Calculated properties

* CoWP2 (P63/mmc), (11-20) surface, 4.9 Å film: DFT-PBEsol workfunction 4.84 eV